DFT results

Within r2SCAN+U, MgZnNiMnTi4O12 (space group P1, triclinic) is found to have an incompressibility of 186 GPa.

InMo6S8 Chevrel phase was studied in DFT-r2SCAN, where its incompressibility equals 71 GPa.

Ni3GeS (space group Pmc2_1, orthorhombic) was studied in DFT-r2SCAN, where its incompressibility equals 138 GPa.

RbCu2Se2 (space group I4/mmm, tetragonal) was studied in r2SCAN+rVV10, where its incompressibility equals 41 GPa.

Zr6Ru7Ga17 (space group Fm-3m, cubic) was studied in DFT-r2SCAN, where its incompressibility equals 161 GPa.

P2Se3 (space group P2_1/c, monoclinic) was studied in r2SCAN+rVV10, where its incompressibility equals 19 GPa.

PbY2Te4 (space group C2/m) was studied in r2SCAN+rVV10, where its incompressibility equals 31 GPa.

Within DFT-r2SCAN, ordered Hf0.25Zr0.75O2 (space group P-1, triclinic) is found to have an incompressibility of 193 GPa.